- amorphous Si3N4 with 4.3 NH2 and 4.3 NH per nm², reaction N-H* + Ru(dmpd)2 → N-Ru(dmpd)* + Hdmpd (Ru(dmpd)2 = bis(2,4-dimethylpentadienyl)ruthenium) at a full inhibitor layer of acetic acid (bound by AcOH + NH2* → C2H3O2* + NH3; 4.3 per nm²), 1.16 nm² cell: ωB97M-V//r2SCAN+rVV10 (remark: not checked against measurements; a spectator ligand has slipped on or left its metal; its edge-sharing tetrahedra may be unusually reactive; one patch of a glass that a learned potential made; the slab has a lower form) ΔE_r for forming the adsorbed products from the non-interacting reactants 2.16 eV
- α-quartz SiO2(0001) with 9.7 geminal silanols per nm², ordered monolayer of the silanetriol C11H24O3Si (O-H* + R-Si(OH)3 → O-Si(OH)2R* + H2O, R = undec-10-enyl), 4.87 molecules per nm², 1 per cell: BEEF-vdW on rev-vdW-DF2 geometries (remark: this kind of calculation missed its lab check; such changes were mostly too negative; the silanes aren't cross-linked; includes a rearrangement of the surface) work function change upon coating (vacuum level shift, no band bending) -1.02 eV
- a-HfO2 with an OH site density of 6.7 sites/nm², reaction C5H13O3Si* + H2 → C5H14O3Si + H* at a full inhibitor layer of trimethoxy(propyl)silane (bound by Si(nPr)(OMe)3 + H* → SiC5H13O2* + CH4O; 2.5 per nm²), supercell area 1.19 nm², p_gas = 10 Pa: transition-state theory on r2SCAN+rVV10 (remark: this method missed its lab check on layers' densities and losses; a higher saddle may lie on the way; an approximate top, which may be no true saddle; an unconfirmed saddle; one patch of a glass that a learned potential made; the loss may only thin the layer; the reference surface relaxed to a lower form; the saddle may be that of another motion; with estimated vibrations) log10 of the net rate per site in s⁻¹ at 150 °C, for this reaction in the absence of competing ones -21.6, log10 of the net rate per site in s⁻¹ at 250 °C, for this reaction in the absence of competing ones -15.3, log10 of the net rate per site in s⁻¹ at 350 °C, for this reaction in the absence of competing ones -11.2, log10 of the net rate per site in s⁻¹ at 450 °C, for this reaction in the absence of competing ones -8.7
- a perfect crystal of bcc Mo, pulled normal to (111) at 0 K with the lateral lattice held and no shear, in its smallest cell, which allows no slip: r2SCAN (remark: not checked against measurements) ideal tensile strength σ_max (peak normal stress) 45.2 GPa
- AlCl3 adsorption on the pristine TiN(111) slab with Ti termination, molecularly adsorbed at 1.08 per nm²: vdW-DF2 (remark: the same calculation in r2SCAN+rVV10 missed its lab check; counts from the monomer, though the vapour can be largely dimers; at best metastable, as a reacted form is lower in r2SCAN+rVV10) adsorption energy (negative if bound) -2.31 eV
- amorphous InGaZnO4 (cooled at 3 K/ps), O atom (bonded to 1 In, 1 Ga and 2 Zn; to 1 In, 1 Ga and 1 Zn without the defect; 3.69 Å from the defect) at an O vacancy holding one H (charge +1; as H on metal; the missing O was bonded to 1 In, 1 Ga and 2 Zn; nearest metals Zn at 1.7 Å, Zn at 1.8 Å, Ga at 2.1 Å, In at 3.0 Å and Zn at 3.2 Å): r2SCAN (remark: not checked against measurements; a learned potential made the glass; includes a lasting rearrangement of the glass; without the cell's charged background, about 0.2 eV higher per unit of positive charge; with the core hole its sign may differ) initial-state O 1s core-level binding energy shift relative to the O average in the defect-free film -0.42 eV, O 1s binding energy shift without final-state effects, relative to the same atom in the absence of the defect 0.10 eV
- gaseous Zn(OSiH3), name: (siloxo)zinc: r2SCAN-D4//ωB97X-D3(BJ) (remark: not checked against measurements; the ion is at best metastable) adiabatic ionization potential 8.87 eV
- hydrogenated amorphous silicon carbonitride (SiCN:H) with 39% H (modelled as Si36N22C28H54), reaction Si-CH3 + HF → Si-F + CH4 of one molecule with one Si-CH3 bond, at one 1.86 Å bond picked as typical, with the attacked Si bonded to 3 N and 1 C, and the leaving C to 3 H and 1 Si at angles of 109°, 112° and 113° to the bond, in the product: r2SCAN+rVV10 (remark: the glass is a bond-switching model) net charge on the attacked Si by Bader partitioning 3.14 e, AIM charge on the fluorine atom from the reactant molecule -0.86 e